Simulation summary

## FeAlGe (P4/nmm, no. 129), +2.25% shear strain between [110] and [001]
r2SCAN results
density of states within about 0.2 eV of the Fermi level: 0.518 states/eV per atom
energy relative to the unstrained cell: 1.623 meV/atom
shear stress: 1.647 GPa

## CdY2Ag (Fm-3m, no. 225)
r2SCAN results
density of states within about 0.2 eV of the Fermi level: 0.738 states/eV per atom
mean Fermi velocity: 4.480 10⁵ m/s
shear modulus (Hill average): 28.50 GPa
Young's modulus (Hill average): 74.83 GPa
elastic constant C11: 90.52 GPa
elastic constant C12: 54.79 GPa